Simulation summary

SrZn2AlSi (I4mm) was studied in DFT-HSE06, where its D(E) averaged from about 0.4 eV below to about 0.4 eV above E_F equals 0.194 states/eV per atom.

Within HSEsol, S substituting for Te (site 1 of 4) in NbWMo2Te8 (P-6m2) (1 in 32) (remark: doubtful: the cells may differ in a second way, such as a distortion that only some of them made, so their differences needn't come from the stated change) is found to have a D(E) averaged from about 0.4 eV below to about 0.4 eV above E_F of 0.247 states/eV per atom.

In2Te (Cmcm, no. 63) was studied in MS1, where its D(E) averaged from about 0.4 eV below to about 0.4 eV above E_F equals 0.346 states/eV per atom.

A Ga dopant on a Sn site (site 2 of 2) in PtSn2TaSe8 (P3m1, no. 156) (Ga doping level: 25%) was studied in optB86b-vdW, where its D(E) averaged from about 0.4 eV below to about 0.4 eV above E_F equals 0.354 states/eV per atom.

Within DFT-r2SCAN, a neutral Ir vacancy in Al3Ir2 (P-3m1, no. 164) (45-atom supercell) is found to have a D(E) averaged from about 0.4 eV below to about 0.4 eV above E_F of 0.441 states/eV per atom.

Ag substituting for Cu (site 3 of 3) in Sr5Cu3 (Fmmm) (1 in 12) was studied in DFT-PBEsol, where its D(E) averaged from about 0.4 eV below to about 0.4 eV above E_F equals 0.684 states/eV per atom.

A Sc dopant on a Nb site in Nb3Te4 (P6_3/m, no. 176) (Sc doping level: 5.56%) was studied in DFT-PBEsol, where its D(E) averaged from about 0.4 eV below to about 0.4 eV above E_F equals 0.445 states/eV per atom.

Within HSE06+D3(BJ), the neutral O interstitial in NbMo2TiS8 (Imm2, no. 44) (24-atom supercell) is found to have a D(E) averaged from about 0.4 eV below to about 0.4 eV above E_F of 0.066 states/eV per atom, a spin polarization near the Fermi level of -19.35 %, a total spin moment m_s of the cell of 1.998 μB and a maximum local spin moment of 0.462 μB.

Co at a substitutional site in body-centered cubic Au (Co doping level: 1.85%) was studied in DFT-PBEsol, where its D(E) averaged from about 0.4 eV below to about 0.4 eV above E_F equals 0.334 states/eV per atom, its spin polarization near the Fermi level equals -15.95 %, its total spin moment m_s of the cell equals 2.117 μB and its maximum local spin moment equals 1.823 μB.

TaTiMn4Al2 (P4/mmm) was studied in DFT (LDA), where its D(E) averaged from about 0.4 eV below to about 0.4 eV above E_F equals 0.830 states/eV per atom, its spin polarization near the Fermi level equals -62.31 %, its maximum local spin moment equals 1.325 μB, its magnetocrystalline anisotropy per atom (positive favours an easy axis over an easy plane) equals -0.078 meV atom⁻¹, its uniaxial magnetocrystalline anisotropy constant K_u (positive for easy axis) equals -0.974 MJ/m³ and its atomic orbital magnetic moment (most magnetic element) equals 0.032 μB.

O substituting for N (site 6 of 8) in HfZr2Ti5N8 (R3m) (4.17% O) was studied in PBEsol+U, where its D(E) averaged from about 0.4 eV below to about 0.4 eV above E_F equals 0.387 states/eV per atom.

A Cd dopant on an Al site (10-fold site) in AlLa (Cmcm, no. 63) (site fraction 1/16) was studied in rev-vdW-DF2, where its D(E) averaged from about 0.4 eV below to about 0.4 eV above E_F equals 0.757 states/eV per atom.